First-principles data

| formula | space group | system | method | remark | result |
|---|---|---|---|---|---|
| SrCaGeO4 | Cmcm, #63 | - | GGA-PBEsol | doubtful: it relaxed to a cell whose proportions differ from the given one's by over 8% | average electron effective mass 0.41 m0 |
| HfRu2FeC | P2/m | Nb substituting for Hf, 1 in 6 | PET-OMat-S (machine-learned potential) | - | energy of substitution 1.18 eV |
| HoH3O3(0001) | P63/m, #176 | d_slab = 3.5 Å | HSE | - | VBM depth below vacuum 6.75 eV |
| Rh4Sn3Sb | Pm, #6 | neutral B interstitial defect (B_i), 32-atom supercell | N12 | - | DOS near EF (about ±0.4 eV) 0.363 states/eV per atom |
| MgVO3(110) | Cmcm, #63 | d_slab = 14.0 Å | HSE | - | calculated bandgap energy 3.53 eV |
| K2TiBr4I2(001) | C2/m, #12 | d_slab = 12.5 Å | HSE12 | doubtful: it includes the strain energy of another functional's geometry | surface energy σ 0.05 J/m^2 |
| Ba2Au3CuAs4 | C222 | - | GGA-PBEsol | - | a-axis length 6.467 Å; lattice constant b 6.499 Å; c-axis length 10.36 Å |
| RuPt4Pd3(100) | I4/mmm, #139 | d_slab = 3.9 Å | MACE-MPA-0 (machine-learned potential) | - | surface energy σ 1.81 J/m^2 |
| Rb5Cl4I | C2/m | - | GW (G₀W₀@PBE) | - | calculated bandgap energy 6.11 eV |
| Ca2CuO3 (dicalcium cuprate) | Immm, #71 | substitutional Li on the Cu site (LiCu), on 1 of 5 sublattice sites | r²SCAN | - | a-axis length 3.245 Å; lattice constant b 3.740 Å; c-axis length 12.17 Å; average distance from the dopant site to its 4 nearest neighbors 1.965 Å; relative change in mean atomic volume -0.668 % |
| Li2Cu2TeO6 | C2/m, #12 | - | r2SCAN+D3(BJ)-ATM | - | maximum site-projected spin moment 0.653 μ_B |
| NaLiO2 | P63/mmc | (11-20) surface, 8.2 Å film | GGA-PBEsol | - | surface energy σ 0.76 J/m^2 |
| XA-type Mn2FeAl(110) | - | d_slab = 8.0 Å | GGA-PBEsol | doubtful | mean nearest-neighbour distance 2.375 Å; geometric slab thickness excluding atomic radii 6.348 Å; min. internuclear distance 2.315 Å |
| La2NTe | Cccm, #66 | substitutional Se on the Te site (SeTe), on 1 of 8 sublattice sites | r²SCAN | - | DOS near EF (about ±0.4 eV) 0.512 states/eV per atom |
| Ti7Nb3 | - | thin (100)-oriented layer, roughly 13 angstroms thick, using the ordered phase's crystallographic axes, outermost titanium atoms replaced by zirconium | r²SCAN | - | DOS near EF (about ±0.2 eV) 1.436 states/eV per atom |
| HgTlCl(100) | P4/nmm, #129 | d_slab = 10.9 Å | r²SCAN | - | electron affinity χ 3.72 eV |